Simulation summary

- Cu2CaO2 [I41/amd, no. 141], N replacing O, 12.5% N: PBE unit-cell parameter c 9.606 Å, average distance from the impurity site to the 2 nearest atoms 1.838 Å, lattice volume change on a per-atom basis -0.107 %
- monoclinic sodium hydroxide: r2SCAN (remark: doubtful) unit-cell parameter c 5.726 Å